Calculated properties

MACE-MPA-0 (machine-learned potential) run on ordered AlTe0.25Se0.25S0.5, neutral Te vacancy in a sheet, relative to the pure elements, supercell of 32 atoms finished: ΔEf = 1.92 eV
r2SCAN run on TiNbO4 (Pmma), Zr dopant on a Ti site, substitution level 1/4 finished: ΔE_sub = -0.48 eV
r2SCAN run on ordered PbZr0.5Ti0.5O3 (I4mm) finished: lattice constant a = 5.693 Å, lattice constant c = 8.369 Å
PBEsol run on (110)-oriented Fe2CoNi surface (P4/mmm), 8.1 Å thick film finished: net magnetization = 1.99 Bohr magnetons per atom
LDA run on ordered Hf0.6Zr0.4N (R-3m) (remark: doubtful: it includes the strain energy of another functional's geometry) finished: formation energy from the elements = -2.40 eV per atom
PET-MAD-S 1.6 (machine-learned potential) run on ordered In0.5Ga0.5Sb (P3m1) finished: formation energy from the elements = -0.20 eV per atom
r2SCAN run on GeBrI (P3m1), neutral Br vacancy, supercell of 27 atoms finished: net spin magnetization integrated over the cell = 1 μB, maximum spin magnetic moment on a single atom = 0.106 μB
SevenNet-l3i5 (machine-learned potential) run on (110)-oriented LaPtGe surface (I41md), 7.6 Å thick film finished: surface formation energy = 0.90 J m⁻²
r2SCAN run on TiGa3O6 (R3) (remark: doubtful: it includes the strain energy of another functional's geometry) finished: formation energy from the elements = -2.30 eV per atom
r2SCAN run on (11-20)-oriented PtSTe surface (P3m1), 3.8 Å thick film finished: electron affinity (EA) = 4.07 eV
r2SCAN run on HfZr2Ti3N6 (Cm), S dopant on a N site (next to 1 Hf, 3 Ti and 2 Zr), 8.33% S-doped finished: lattice constant a = 13.85 Å, cell length b = 3.173 Å, lattice constant c = 6.323 Å, average of the 6 shortest interatomic distances from the doping site = 2.428 Å, change in cell volume per atom = 4.585 %
PBE run on La2YScO6 (Pm) finished: mean electronic dielectric constant ε∞ = 4.126, long-wavelength index of refraction (isotropic average) = 2.031